{"formula": "amorphous Al₂O₃ with 7.2 OH per 100 Å² of surface", "case": "reaction [C6H6N]* + Mo(MeCp)(CO)2(NO) → [C6H6N]Mo(MeCp)(CO)(NO)* + CO (Mo(MeCp)(CO)2(NO) = dicarbonyl(methylcyclopentadienyl)(nitrosyl)molybdenum) at a full inhibitor layer of aniline (bound by aniline + OH* → C6H6N* + H2O; 4.5 per nm²), 1.11 nm² supercell", "xc": "r2SCAN+rVV10", "remark": "not checked against measurements; from a constrained structure, not a true saddle; one patch of a glass that a learned potential made; the slab has a lower form", "ΔE‡ relative to the separated reactants [eV]": 4.19, "activation barrier relative to the adsorbed state [eV]": 4.78}
{"formula": "bare tungsten(110)", "case": "reaction Hf(NMe2)4 → C8H23HfN4* + H* (by C-H scission; Hf(NMe2)4 = tetrakis(dimethylamido)hafnium) at a full inhibitor layer of methanethiol (bound by MeSH → CH3S* + ½ H2; 8.1 per nm²), 1.48 nm² supercell", "xc": "optB88-vdW//r2SCAN+rVV10", "remark": "not checked against measurements", "ΔE‡ relative to the separated reactants [eV]": 2.84, "activation barrier relative to the adsorbed state [eV]": 3.78, "change in transition-state energy due to the inhibitor (inhibited − uninhibited, most favorable site on each) [eV]": 5.77}